Simulation summary

[r²SCAN+rVV10] PCl₃ adsorbed on the bare (111) facet of Ir, intact molecule, surface coverage 0.98 nm^-2 (remark: at best metastable, as a reacted form is lower in r2SCAN+rVV10): shortest bond from adsorbate P to surface Ir = 2.16 Å, maximum adsorption-induced P–Cl bond length change = -0.013 Å